DFT results

hybrid DFT (HSE06) predicts that Hf-site Ta (TaHf) in SnHfSe₃ [P1̄] (1 in 6) has a calculated energy gap between occupied and unoccupied states of 0.000 eV.

r2SCAN+rVV10 gives Cr substituting for Mn in LiMnO4 [Cmcm] (16.7% Cr) (remark: doubtful) a calculated largest Eg near the Fermi energy of 1.147 eV.